Simulation summary

## Cu3AsTe2Se2 (C2)
r2SCAN meta-GGA results
shortest distance from As to its first shell of neighbours: 2.496 Å
longest distance from As to its first shell of neighbours: 2.669 Å

## Sr3Al2As3P (C2, no. 5)
HSE06 hybrid DFT results
shortest distance from As to its first shell of neighbours: 2.466 Å
longest distance from As to its first shell of neighbours: 2.530 Å

## In3AlSb3As (Cm, no. 8)
r2SCAN meta-GGA results
shortest distance from As to its first shell of neighbours: 2.487 Å
longest distance from As to its first shell of neighbours: 2.686 Å

## Sn7GeAs8Se8 (P2, no. 3)
r2SCAN+D3(BJ) results
shortest distance from As to its first shell of neighbours: 2.450 Å
longest distance from As to its first shell of neighbours: 2.661 Å

## InGa3N3As (Cm)
r2SCAN meta-GGA results
shortest distance from As to its first shell of neighbours: 2.332 Å
longest distance from As to its first shell of neighbours: 2.540 Å

## Cs4AuCuAs2 (C2/m)
r2SCAN meta-GGA results
shortest distance from As to its first shell of neighbours: 2.325 Å
longest distance from As to its first shell of neighbours: 2.506 Å

## In4AlGaP2As4 (Cm, no. 8)
HSE06 hybrid DFT results
shortest distance from As to its first shell of neighbours: 2.449 Å
longest distance from As to its first shell of neighbours: 2.650 Å

## Lu2BiAsO8 (C2, no. 5), +2.4% (001) biaxial strain
r2SCAN meta-GGA results
remark: doubtful: two programs disagree under PBEsol
shortest distance from As to its first shell of neighbours: 1.702 Å

## CsK2AsO4 (I-42m, no. 121), at 10 GPa
r2SCAN meta-GGA results
remark: doubtful: two programs disagree under PBEsol
shortest distance from As to its first shell of neighbours: 1.682 Å
longest distance from As to its first shell of neighbours: 1.682 Å

## In4As2NP (Cm, no. 8)
r2SCAN meta-GGA results
shortest distance from As to its first shell of neighbours: 2.559 Å
longest distance from As to its first shell of neighbours: 2.689 Å